{"compound": "CdF2", "space_group": "P42/mnm", "system": "at 2.5 GPa", "method": "PBE+D3(BJ)", "calculated band gap [eV]": 2.85, "experimental value": "CdF2 (Fm-3m) at ambient pressure: band gap 8.0 eV (approximate value)"}
{"compound": "Hf2Zr3O10", "space_group": "C2/m", "method": "HSE06@PBE", "calculated band gap [eV]": 5.50}